* AgCdSbS<sub>4</sub> (C2), C2 atomic arrangement: r²SCAN50 theoretical bandgap energy 3.44 eV